First-principles data

Formula	Symmetry	Functional	Result	experiment
rhombohedral lithium tin fluoride (LiSnF3)	R3m	an optimally tuned hybrid with spin-orbit coupling	calculated band gap 6.39 eV	-
KHoBeF6	P21/m	r²SCAN+rVV10	shear modulus 32 GPa; Young's modulus 81 GPa	-
monoclinic lithium iron sulfide (LiFeS2)	Cm	r2SCAN meta-GGA	net moment 0.00 μB per atom	-
arsenolite (As4O6)	Fd-3m	HSE06+D3	calculated band gap 5.42 eV	band gap = 4.0 eV (senarmontite type)